[r²SCAN+rVV10] RhV3Ta4 [No. 123]: density of states within about 0.4 eV of the Fermi level = 1.064 states/eV per atom
[r²SCAN+SOC] Rh2LaP2 [No. 69]: density of states within about 0.4 eV of the Fermi level = 0.384 states/eV per atom
[DFT-r2SCAN] Os3UB2 [No. 191], neutral V_Os, simulation box of 36 atoms: density of states within about 0.4 eV of the Fermi level = 0.572 states/eV per atom, spin polarisation near the Fermi level = 25.52 %, net spin moment of the cell = 7.416 μB, largest spin moment on one atom = 1.544 μB
[DFT-PBEsol] BaInGe [P3m1], neutral In vacancy, 27-atom cell: density of states within about 0.4 eV of the Fermi level = 0.424 states/eV per atom
[DFT-HSE06] SnPd2Se3 [No. 164]: density of states within about 0.4 eV of the Fermi level = 0.431 states/eV per atom
[r²SCAN+SOC] NbZr3C2N2 [No. 187], W_Nb, substituted fraction x = 1/4: density of states within about 0.4 eV of the Fermi level = 0.299 states/eV per atom
[DFT-r2SCAN] fluorite-type PtAl2 [#225], bismuth-on-aluminum substitution, on 1 of 16 sublattice sites: density of states within about 0.4 eV of the Fermi level = 0.370 states/eV per atom
[MS0] La2Hf [Immm]: density of states within about 0.4 eV of the Fermi level = 1.384 states/eV per atom
[r²SCAN+SOC] PdNbTi2 [No. 123], neutral Nb_Ti, simulation box of 32 atoms: density of states within about 0.4 eV of the Fermi level = 0.913 states/eV per atom
[DFT-PBEsol] Y8Te [P-62m], neutral Xe interstitial, 27-atom cell: density of states within about 0.4 eV of the Fermi level = 1.179 states/eV per atom
[MS2] gamma-zirconium monohydride, Hf_Zr, x_Hf = 25%: density of states within about 0.4 eV of the Fermi level = 0.499 states/eV per atom
[EV93] WIrO5 [No. 6]: density of states within about 0.4 eV of the Fermi level = 0.270 states/eV per atom
[DFT-HSE06] Hf3NbAl2 [P-3m1]: density of states within about 0.4 eV of the Fermi level = 0.632 states/eV per atom
[mBEEF] SnY8Sb3Te4 [No. 166]: density of states within about 0.4 eV of the Fermi level = 0.336 states/eV per atom
[rev-vdW-DF2] ZnWNb6 [No. 139], Cu_Zn, substituted fraction x = 1/4: density of states within about 0.4 eV of the Fermi level = 0.999 states/eV per atom
[r²SCAN+rVV10] MoNbTa2Se8 [No. 44], neutral V_Ta, simulation box of 24 atoms: density of states within about 0.4 eV of the Fermi level = 0.463 states/eV per atom